[rSCAN] NiCu₃Al₃ (Cm) (remark: doubtful: it includes the strain energy of another functional's geometry): formation energy = -0.31 eV atom⁻¹
[AM05] CaBAs (C2/m): calculated band gap = 0.00 eV
[r2SCAN meta-GGA] RbAgI₂ (P3̄m1), on the lattice of RbAgBr2: electron effective mass m* = 0.47 m_e
[DFT (PBE)] PtCoSi₂ (Pmc2₁), +1.2% uniaxial strain along [100]: DOS near E_F (about ±0.2 eV) = 0.216 states/eV per atom, elastic strain energy = 0.764 meV/atom, uniaxial stress σ (positive in tension) = 1.769 GPa
[SCAN] NiAs-type AlAs, at 4 GPa: N(E_F) = 0.158 states/eV per atom
[MACE-MPA-0 (machine-learned potential)] AlPO₄ (I4̄), -1.2% uniaxial strain along [110]: elastic strain energy = 0.315 meV/atom, uniaxial stress σ (positive in tension) = -0.510 GPa
[DFT (PBEsol)] CuV2S4 (Fd-3m), at 1.5 GPa: DOS near E_F (about ±0.4 eV) = 0.823 states/eV per atom, spin polarization ratio near the Fermi energy = 60.00 %, maximum spin magnetic moment on a single atom = 1.245 μ_B
[r2SCAN+rVV10] ScBiRu₂O₆ (R3): formation energy = -1.70 eV atom⁻¹
[optB88-vdW] PbGe₄ (I4̄m2), +3.6% biaxial strain in the (001) plane: volume = 29.2 Å3/atom
[LAK] SrBi₂TiO₆ (R32): m_h* (harmonic average over directions) = 0.603 m_e
[DFT-LDA] SnPtS₄ (P3̄m1): calculated lowest direct band-gap energy E_dir = 1.199 eV
[SCAN] tetragonal HfO₂, -1% biaxial strain in the (001) plane: electron effective mass m* = 0.88 m_e